Simulation summary

compound  space group  system  theory  remark  result
beta-Ga2O3  C2/m  Li on Ga's site next to Sn on Ga's site, in its lowest form at each charge  HSEsol  not checked against measurements  lowest principal value of the elastic dipole (positive if it expands the crystal) (charge -1, Fermi level at the valence band top) 8.8 eV; middle principal value of the elastic dipole (positive if it expands the crystal) (charge -1, Fermi level at the valence band top) 9.3 eV; highest principal value of the elastic dipole (positive if it expands the crystal) (charge -1, Fermi level at the valence band top) 10.8 eV
SiCl4 adsorbed on Si-terminated CoSi2(111) precovered with 3.6 CO per nm²  -  1.12 nm² cell  RPBE//rev-vdW-DF2  the same calculation in rev-vdW-DF2 missed its lab check on clean surfaces  adsorption energy (negative if bound) 0.35 eV; change in adsorption energy from the clean surface (positive if weaker) 0.13 eV
chlorinated ($\bar{1}$11) facet of m-HfO$_2$ carrying 9.2 Cl per square nanometre  -  reaction Hf(CH3COO)2* + Cl* + CH3COOH(g) → Hf(CH3COO)3* + HCl(g) at a top Hf atom (originally bonded to 4 O and 3 Cl), 1.31 nm² cell  r²SCAN+rVV10  not checked against measurements; includes the strain of a crowded layer; may include a rearrangement of the surface  reaction energy of the ligand's uptake -0.78 eV
quartz-type GeO$_2$  -  vacancy-Hf pair ($\mathrm{V_{Ge}}$–$\mathrm{Hf_{Ge}}$), in its lowest form at each charge  hybrid DFT (HSE06)  the supercell may bias an open shell's anisotropy; depends on the cell's size; not checked against measurements  change in formation energy at a hydrostatic volume change of -1.5% (charge -1, Fermi level at the valence band top) 6 meV; change in formation energy at a hydrostatic volume change of +1.5% (charge -1, Fermi level at the valence band top) -9 meV; change in formation energy at -2% biaxial strain in the (001) plane (charge -1, Fermi level at the valence band top) 75 meV; change in formation energy at +2% biaxial strain in the (001) plane (charge -1, Fermi level at the valence band top) -87 meV; change in formation energy at -1% strain under uniaxial stress along [100] in the most favourable orientation (charge -1, Fermi level at the valence band top) -83 meV; change in formation energy at +1% strain under uniaxial stress along [100] in the most favourable orientation (charge -1, Fermi level at the valence band top) -121 meV
amorphous In-Zn-O with In:Zn = 5:1  -  O atom (bonded to 3 In and 1 Zn at 2.05 to 2.33 Å), defect-free, quenched sample 7  LAK on r²SCAN geometries  such values missed their lab check; a learned potential made the glass  quadrupole coupling C_Q of ¹⁷O 1.64 MHz
Mo(111) with B at the transition state for inward diffusion  -  1.9 B atoms/nm², between its most stable site up to 2.15 Å deep and that 2.15 to 4.3 Å deep  rev-vdW-DF2  -  largest displacement of a host atom 0.45 Å; strain energy of the host lattice 2.47 eV
ordered Hf$_{0.5}$Zr$_{0.5}$O$_2$  Pc  W replacing Hf ($\mathrm{W_{Hf}}$), polar orthorhombic phase, Hf and Zr in alternate (001) planes, charge -2, spin 1, about C1 symmetry, nucleus: Zr with 7 O at 2.04 to 2.27 Å, 3.42 Å from the atom with the most spin  PBEsol on HSE06 geometries  hardly checked against measurements for such a metal; this charge is never the stable one; the isotropic part lacks core polarization  axial ⁹¹Zr hyperfine coupling b (A∥ = a + 2b) 0.53 MHz
direct dissociation of CH* to adsorbed C and adsorbed H over Rh(100)  -  -  r²SCAN+rVV10//rev-vdW-DF2  the same calculation in rev-vdW-DF2 missed its lab check  activation barrier from the adsorbed reactant 0.61 eV
Al$_3$Sc  Pm$\bar{3}$m  migration of the S interstitial, under 1 bar each of H2S and H2, as if the solution stayed dilute and no compound formed  PBEsol + harmonic transition-state theory on rescaled r²SCAN geometries and vibrations  not checked against measurements  log10 of the permeability in atoms/(m s) (400 °C) -1.5
aqueous Si-O scission with F⁻ as the etching species (Si(OH)$_2$F-OSiH$_3$ cluster for SiO$_2$)  -  1 further explicit water, etchant at 1 mol/L, associative path  r²SCAN-D4/SMD//B3LYP-D4  this method missed its lab check; with so few waters the barrier may be far off  Gibbs energy barrier at 25 °C (largest rise from the reactants or any minimum reached first) 54.0 kJ/mol; log10 of the Eyring rate per bond in s⁻¹ (25 °C, 1 mol/L of etchant) 3.3
Al$_2$Cu  I4/mcm  free-standing 3.11 nm thick (110) film, 29 atomic layers, both faces Al-terminated and cut 1.35 Å above the next Al layer, with 4.9 N atoms/nm² adsorbed in an ordered layer on the top face, 300 K, current along [001]  RPBE on rescaled r²SCAN geometries  not checked against measurements  ballistic conductance per width (Fermi level shifted by -0.2 eV) 26.2 G₀/nm; ballistic conductance per width (Fermi level shifted by -0.1 eV) 25.8 G₀/nm; ballistic conductance per width (Fermi level shifted by +0.1 eV) 25.8 G₀/nm; ballistic conductance per width (Fermi level shifted by +0.2 eV) 26.1 G₀/nm
polar orthorhombic (Pca21) Hf$_{0.5}$Zr$_{0.5}$O$_2$ with Y on 3.12% of the cation sites and F on 1.56% of the anion sites  -  stress-free, one quasi-random Zr16Hf15YO63F cell  HSE06 on r²SCAN+rVV10 geometries  not checked against measurements  theoretical band gap (counting any defect levels) 5.7 eV
cleavage of the Si–O bond by aqueous HF$_2$⁻ in the Si(OH)$_3$-OSi(OH)F$_2$ cluster model of SiO$_2$  -  3 further explicit waters, etchant at 1 mol/L, associative path  ωB97M-V/SMD//B3LYP-D4  this method missed its lab check  gas-phase electronic part of the Gibbs energy barrier at 25 °C 30.6 kJ/mol; continuum solvation part of the Gibbs energy barrier at 25 °C -1.9 kJ/mol; zero-point part of the Gibbs energy barrier at 25 °C 3.6 kJ/mol; thermal enthalpy part of the Gibbs energy barrier at 25 °C -2.2 kJ/mol; entropic (-TΔS) part of the Gibbs energy barrier at 25 °C 4.1 kJ/mol
3R-MoS$_2$  -  Pt interstitial defect ($\mathrm{Pt_{i}}$), in the growth that favours it most, with chemical potentials relative to the elements of -0.09 eV for Pt  r²SCAN+rVV10 with HSE06 band edges  a lower state may be missing; not checked against measurements  formation energy with Fermi level at valence band top (charge 0) 1.98 eV; formation energy with Fermi level in mid gap 1.98 eV
GaP  -  Os replacing Ga ($\mathrm{Os_{Ga}}$), charge 0, spin 1/2, about C3v symmetry, nucleus: Ga with 4 P at 2.36 to 2.37 Å, 3.93 Å from the atom with the most spin, mean of 3 alike  r²SCAN on HSE06 geometries  the isotropic part lacks core polarization; in a test radical the isotropic part was over 25% off the all-electron value  isotropic ⁶⁹Ga hyperfine coupling a 209 MHz; axial ⁶⁹Ga hyperfine coupling b (A∥ = a + 2b) 9.69 MHz
an adatom of Cl on free-standing monolayer BiOCl  -  -  rev-vdW-DF2  not checked against measurements  binding energy of the free neutral atom to the sheet (positive if bound) 0.58 eV
otherwise Cl-passivated Ge(001)-(2×1) surface  -  gain peak (mostly the antisymmetric Si-H stretch of SiH3 bonded to Ge) in the infrared difference spectrum (after less before, reacting groups only, field normal to the surface, 20 cm-1 line width) of the step SiH4(g) → SiH3* + H* (at the two atoms of one dimer (bare Ge and bare Ge)), 2.6 nm² cell  r²SCAN+rVV10  the product may have lower forms  harmonic wavenumber 2263 cm-1
ordered In$_{0.75}$Al$_{0.25}$As  P$\bar{4}$3m  Pt replacing In ($\mathrm{Pt_{In}}$), an ordered alloy, with the pure elements as reservoirs  rev-vdW-DF2 with HSE06 band edges  not checked against measurements  formation energy with Fermi level in mid gap 1.41 eV; most stable charge with Fermi level in mid gap 0.00 e
cleavage of the In–N bond by aqueous HF$_2$⁻ in the In(OH)$_2$(H$_2$O)-NHIn(OH)$_2$(H$_2$O) cluster model of InN  -  3 further explicit waters, etchant at 1 mol/L, a path on which the metal first binds the new group  r²SCAN-D4/SMD//B3LYP-D4  this method missed its lab check; the metal has fewer neighbors than in many solids, so may react far more easily than its film; the metal may hold too few waters; ωB97M-V's barriers on metals are below measured ones; forms with a further bridge, which can be much lower, were left out  Gibbs energy barrier at 25 °C (largest rise from the reactants or any minimum reached first) 56.7 kJ/mol; log10 of the Eyring rate per bond in s⁻¹ (25 °C, 1 mol/L of etchant) 2.9
cleavage of the Si–N bond by aqueous HF$_2$⁻ in the SiF$_3$-N(CH$_3$)$_2$ cluster model of SiCN  -  3 further explicit waters, etchant at 1 mol/L, associative path  LC-ωPBE-D3(BJ)/SMD//B3LYP-D4  this method missed its lab check  Gibbs energy of the reactant complex relative to the separated reactants (25 °C) 35.5 kJ/mol; Gibbs energy of the first transition state relative to the separated reactants (Si-F forms and H transfer, 25 °C) 42.9 kJ/mol; Gibbs energy of the first intermediate relative to the separated reactants (adduct, 25 °C) -1.4 kJ/mol; Gibbs energy of the second transition state relative to the separated reactants (2 H transfers, 25 °C) 4.1 kJ/mol; Gibbs energy of the second intermediate relative to the separated reactants (adduct, 25 °C) -56.0 kJ/mol; Gibbs energy of the third transition state relative to the separated reactants (Si-F forms, 25 °C) -39.2 kJ/mol
anatase O$_2$Ti  -  Ti vacancy ($\mathrm{V_{Ti}}$), net spin 1 μB at charge -1 and 0 μB at charge -2, in a metastable form at charge -1  DD-r²SCAN  one charge is never the lowest (negative U); the carrier changes its orbital on the way; such barriers missed their lab check, and real ones can be far lower  classical capture barrier from the configuration-coordinate curves (electron capture at charge -1) 0.00 eV; Marcus capture barrier (electron capture at charge -1) 0.01 eV
gaseous SiMe3Et  -  name: ethyltrimethylsilane  binary-encounter-Bethe (BEB) theory on G0W0 levels//ωB97X-D3(BJ)  not checked against measurements  total electron-impact ionization cross section at 12 eV 0.500 Å²; total electron-impact ionization cross section at 15 eV 2.38 Å²; total electron-impact ionization cross section at 20 eV 7.11 Å²; total electron-impact ionization cross section at 30 eV 13.7 Å²; total electron-impact ionization cross section at 50 eV 18.6 Å²; total electron-impact ionization cross section at 70 eV 19.4 Å²
bimolecular gas-phase insertion step SiHCl + TiI4 → Ti(SiHClI)I3  -  -  ωB97M-V on a saddle from the learned potential OrbMol-v2  not checked against measurements; DFT didn't confirm this saddle  transition-state electronic energy relative to the separated reactants (singlet path, step 2 of 2) -133.0 kJ/mol
S migration (inward) at Al$_3$Ti(110) (Al termination)  -  1.4 S atoms/nm², from its most stable site on the surface to that 2.15 to 5 Å deep  BEEF-vdW on rescaled rev-vdW-DF2 geometries  not checked against measurements; the saddle leads to a state with a displaced host atom  overall barrier (without zero-point energy) 4.99 eV